DFT results

amorphous form of InGaZnO4, O atom (bonded to 1 In, 1 Ga and 1 Zn; 3.39 Å from the defect) at an O vacancy holding one H (charge -1; as H on metal; the missing O was bonded to 3 In and 1 Ga; nearest metals Ga at 1.5 Å, Zn at 1.9 Å, Ga at 2.2 Å, Zn at 3.2 Å and Ga at 3.3 Å); DFT-r2SCAN (remark: not checked against measurements; a learned potential made the glass; metals trap two of the electrons, and in HSE06 such forms are almost never as stable as charge +1; without the cell's charged background, about 0.2 eV higher per unit of positive charge; with the core hole its sign may differ); O 1s XPS binding energy shift (initial-state approximation) referenced to the mean of all O sites in the defect-free film -0.23 eV; initial-state O 1s core-level binding energy shift relative to the same atom in the defect-free structure -0.09 eV